DFT results

With GGA-PBE, we obtain for Si4Sn3Ge [Pm-3m] (remark: doubtful: the cell and its end members may not have kept one structure) a formation energy referenced to the Fm-3m phases of SiSn and SiGe of 33.36 meV atom⁻¹.